DFT results

1. Cs1 Fe1 O4 Zr1 (Imm2, orthorhombic): PBE+U lattice constant a 6.195 Å, b-axis length 9.445 Å, c-axis length 10.65 Å